Formula & Symmetry & System & Theory & Ionization potential (IP) [eV] \\
\hline
Hf2TiS5Se & Cm & ultrathin sheet, 1 monolayer & HISS & 6.90 \\